First-principles data

Q: What does PBE+D3(BJ) give for zinc-blende Sn₀.₅Ge₀.₅?
A: The enthalpy of formation is 0.05 eV/atom.

Q: What does HSE06@PBE give for tetragonal F8 Pb1 Sn1 Sr2 (P4mm, #99)?
A: The computed E_g^dir is 4.400 eV.

Q: What does DFT (LDA) give for 1T-HfS2 (P-3m1)?
A: The computed E_g^dir is 1.590 eV.

Q: What does mBJ give for trigonal ordered Mg₀.₅Zn₀.₅O (P3m1, #156) (+1% (0001) biaxial strain)?
A: The computed E_g is 3.29 eV.
When Mg0.5Zn0.5O (alloy) is measured, the band gap is 4.5 eV (film).